Simulation summary

We ran r²SCAN+rVV10 on isolated Y atom on defective free-standing ML 1T-PtS2 (one V_S, upper S sublayer) (transition state for permeation through the layer) and found that its energy penalty for distorting the sheet is 6.12 eV. We ran r²SCAN with semicore states on a Ga atom (bonded to 4 O at 1.81 to 1.87 Å) in low-density amorphous InGaZnO4 (4.75 g/cm³) (quenched, defect-free, sample ID 7) (remark: such values missed their lab check; a learned potential made the glass) and found that its ⁷¹Ga quadrupole coupling C_Q (eQV_zz/h) is -13.6 MHz. When B adatom on the Al-terminated (110) surface of Al3Ti is calculated with rev-vdW-DF2 (remark: this method missed its lab check; the surface itself rearranges), the formation energy relative to BH3(g) and H2(g) is 0.20 eV. When the aqueous conversion of [TiO(C2H2O4)(H2O)4]²⁺ (distorted octahedral, singlet, ligand bound by 1 carboxyl O, protonated at carboxyl O ×2) to [Ti(C2HO4)(OH)(H2O)3]²⁺ (octahedral, singlet, ligand bound by 2 carboxyl O, protonated at carboxyl O) (balanced by liquid water; ligand, in any protonation state: oxalate) is calculated with ωB97M-V/SMD//B3LYP-D4 with no outer waters (remark: not checked against measurements), the standard-state Gibbs free energy change (25 °C) is 7.7 kJ mol⁻¹. When an O atom (bonded to 2 In and 2 Ga; 3.56 Å from the defect) at interstitial H (charge -1; as a hydroxyl; nearest metals Ga at 2.4 Å, Ga at 2.4 Å, Ga at 2.6 Å, In at 2.9 Å and In at 3.1 Å) in a-InGaO (In:Ga = 1:1) is calculated with LAK on r²SCAN geometries (remark: such values missed their lab check; a learned potential made the glass; it may ionize in a larger cell; metals trap two of the electrons, and in HSE06 such forms are almost never as stable as charge +1; includes a lasting rearrangement of the glass), the nuclear quadrupole coupling constant C_Q of ¹⁷O is 3.78 MHz. When the reaction C6H6N* + H2O → aniline + OH* at a full inhibitor layer of aniline (bound by aniline + OH* → C6H6N* + H2O; 3.6 per nm²) on wurtzite CoO(0001) with 5.7 bridging OH per nm² (a model of native cobalt oxide) (surface cell area 1.40 nm²) is calculated with r²SCAN+rVV10 (remark: this method missed its lab check on layers' densities and losses; includes a rearrangement of the surface), the activation barrier from the adsorbed state is 0.30 eV. When polar orthorhombic (Pca21) Hf0.5Zr0.5O2 with Ge on 6.25% of the cation sites (Hf15Zr15Ge2O64 SQS (one configuration), (111) film strained biaxially by 0%, collective polarization reversal, anions crossing the cation planes, Pbcm-mediated) is calculated with HSE06 on r²SCAN+rVV10 geometries, the calculated E_gap (at the transition state) is 5.19 eV. We ran PBEsol ΔSCF on r²SCAN+rVV10 geometries on a C atom (in C5H3F6O2; bonded to H, O and 2 C) of reacted hexafluoroacetylacetone (enol) (turned into C5H3F6O2 (with H from the slab, on Si)) on hydrogen-passivated Si0.5Ge0.5(100)-2×1 surface (one H on each dimer atom) (θ = 0.82 nm⁻²) (remark: its lab check passed, but had no case like this; one random arrangement of the alloy; other products may be lower) and found that its C 1s binding energy (referenced to the vacuum level of the adsorbate-free surface, calibrated to one measured line) is 291.87 eV. When the gas-phase reaction In(triaz) → In + triaz (triaz: 1,3-diisopropyltriazenido) is calculated with a collision-limit estimate on ωB97M(2)//PBE0-D3(BJ) (remark: not checked against measurements; spin-orbit coupling is treated only roughly), the upper-bound log10 k(p→∞) at 200 °C, with k in s⁻¹ is -17.4, the upper-bound log10 k(p→∞) at 300 °C, with k in s⁻¹ is -11.4 and the upper-bound log10 k(p→∞) at 400 °C, with k in s⁻¹ is -7.2. When loss of a C atom from CC(O)CHCO* to the Ru(10-11) surface, leaving OCCHCO* + C* is calculated with r²SCAN+rVV10//rev-vdW-DF2 (remark: not checked against measurements), the ΔE_r (each adsorbed species calculated separately) is -0.93 eV. When gaseous PFCl⁺ (singlet, cation of: chlorofluorophosphorus) is calculated with ωB97X-D3(BJ), the Hirshfeld charge q(P) is 0.74 e, the Hirshfeld charge q(F) is 0.00 e and the Hirshfeld charge q(Cl) is 0.25 e. When aqueous Ti(OH)3-OTi(OH)3 (before any attack on the bond shown by the dash) is calculated with B3LYP-D4/C-PCM, the Ti(central)–O(leaving) bond length is 1.803 Å. We ran HSE06-D3(BJ)//r²SCAN+rVV10 on an inhibitor layer of bis(dimethylamino)dimethylsilane (bound by SiMe2(NMe2)2 + 2 H* → SiC4H13N* + C2H7N) on amorphous WO3 with 4.1 OH per nm² (a model of tungsten's native oxide) (1.46 nm² cell) (remark: r2SCAN+rVV10 missed its lab check on layers' densities and losses; one patch of a glass that a learned potential made; the first product reacted further) and found that its saturation coverage θ_sat (filled until no sites remain or further molecules gain over 1.1 eV less than the first) is 1.4 molecules per nm². When 2H-MoS2 (space group P63/mmc) doped with 2.3×10²¹ cm⁻³ bromine occupying 6.25% of the sulfur sites (bulk layered crystal, periodic array of neutral dopants, at the undoped r2SCAN+rVV10 lattice, site symmetry 3m) is calculated with r²SCAN+rVV10 (remark: not checked against measurements), the average distance from Br to its nearest neighbors is 2.643 Å, the shift of Br away from its nominal lattice site is 0.27 Å and the mean NN distance d_NN of the replaced atom (undoped host) is 2.405 Å. When one Ru atom on free-standing 1L 1H-MoS2 with a 21.8°-misoriented 5-7 tilt boundary with S-S bonds (initial adsorption site, periodic layer of 120 atoms per supercell) is calculated with HSE06+rVV10 on r²SCAN+rVV10 geometries (remark: the cell has a second, opposite boundary; the spin state depends on the k-mesh), the highest occupied level relative to vacuum on the atom side is -5.78 eV and the lowest unoccupied molecular orbital (LUMO) energy with respect to the vacuum on the atom's side of the sheet is -5.40 eV. When an O atom (neighbours In at 2.01 Å (which has 5 O), In at 2.06 Å (5 O), In at 2.12 Å (6 O); 2.94 Å from the defect) at an O vacancy (charge +2; the missing O was bonded to 4 In; nearest metals In at 2.5 Å, In at 2.6 Å, In at 2.6 Å, In at 2.8 Å and In at 3.3 Å) in amorphous In2O3 (a-In2O3) (broadened by 1 eV, energy scale aligned to the experimental peak of ZnO) is calculated with r²SCAN with half a core hole (remark: not checked against measurements; a learned potential made the glass), the oxygen K-edge photoabsorption cross section at peak 1 of 4 is 1.22 Mb, the σ_peak (O K-edge, 2nd of 4 peaks) is 0.80 Mb, the O K-edge XANES intensity at the top of peak 3 of 4 (as a cross section) is 0.70 Mb and the O K-edge NEXAFS peak height (absolute cross section, 4th of 4 peaks) is 0.52 Mb. When vacant O site near the boundary between non-crystalline HfO2 and non-crystalline InGa3Zn2O8 (4.1 Å from interface 1 in a-InGa3Zn2O8, coordinated by 1 Ga and 2 In, E_F at the a-InGa3Zn2O8 VBM, chemical potential referenced to O2 molecules) is calculated with HSE06 (remark: one site in one model; not checked against measurements), the ΔH_f (q = +1) is 0.73 eV and the ΔH_f (q = 0) is 3.48 eV. When the gas-phase protolysis SiCl4 + HN(CH3)2 → SiCl3N(CH3)2 + HCl is calculated with ωB97X-D3(BJ), the entropy of reaction at 298 K and 1 bar is -1.4 J/(mol K) and the zero-point energy difference (products minus reactants) is -11.2 kJ mol⁻¹. We ran CCSD(T)//ωB97X-D3(BJ) on the gas-phase dissociative electron attachment e⁻ + THF → C4H7O⁻ (SMILES [CH]1CCCO1) + H (parent molecule: tetrahydrofuran) (remark: not checked against measurements) and found that its thermochemical onset at 0 K is 4.06 eV. We ran PBEsol on cubic Al in Fm-3m, No. 225 (shear plane (111), shear direction [11-2], isotropic tension held at 2 GPa, remaining stresses relaxed, with the hydrostatically expanded crystal as the stress and strain reference) and found that its true shear stress at a shear strain of 1.4% is 0.36 GPa, its true shear stress at a shear strain of 3.5% is 0.88 GPa, its true shear stress at a shear strain of 7% is 1.71 GPa, its true shear stress at a shear strain of 10.5% is 2.29 GPa and its true shear stress at a shear strain of 14% is 2.68 GPa. When V_O at the 180° (100) DW in polar o-phase ZrO2 (Pca2_1) (with the tetragonal pattern reversed and the polar layers in register, charge 0, defect at (0.25, 0.75, 0.25) of the non-polar parent's cell, 3-fold O site, one defect per 51 Å² of wall) is calculated with HSE06 on r²SCAN+rVV10 geometries (remark: not checked against measurements), the unsigned energy difference of the defect between the two domains is 0.000 eV. When the reaction MoOF5* + H2 → MoHOF4* + HF on amorphous HfO2 substrate (OH coverage 6.7 nm⁻²) bearing the MoF5* and F* fragments of MoF6 in a relaxed configuration where Mo has pulled one O off the surface (at a gas pressure of 10 Pa, in a 1.19 nm² simulation cell) is calculated with transition-state theory on optB88-vdW//r²SCAN+rVV10 (remark: not checked against measurements; one patch of a glass that a learned potential made; the precursor's own reaction is doubtful; with estimated vibrations), the Arrhenius activation energy of the gaseous product's desorption step, 250 °C is 0.58 eV and the decadic logarithm of the rate constant for release of the gaseous product from the surface in s⁻¹ at 250 °C is 10.2. We ran r2SCAN on an O atom (bonded to 1 In and 3 Zn; to 1 In and 4 Zn without the defect; 2.55 Å from the defect) at an O vacancy (charge +2; the missing O was bonded to 2 In and 2 Zn; nearest metals In at 1.8 Å, Zn at 2.2 Å, Zn at 2.5 Å, In at 2.9 Å and Zn at 3.2 Å) in a-InZnO (In:Zn = 1:5) (remark: such values missed their lab check; a learned potential made the glass) and found that its nuclear quadrupole coupling constant C_Q of ¹⁷O is -3.35 MHz and its asymmetry parameter of the nuclear quadrupole interaction is 0.77. When clean NiSi(010) with adsorbed WF6, face indexed in Pnma with b the shortest axis (undissociated, 0.89 molecules/nm²) is calculated with r²SCAN+rVV10 (remark: partly dissociated, with a bond stretched by over 18%; the thin slab distorts; the surface is metastable, as it has a lower form; at best metastable, as a reacted form is lower in r2SCAN+rVV10), the shortest adsorbate–surface W–Si distance is 2.61 Å, the shortest adsorbate–surface F–Ni distance is 2.15 Å, the shortest adsorbate–surface F–Si distance is 1.68 Å and the maximum adsorption-induced W–F bond length change is 0.413 Å.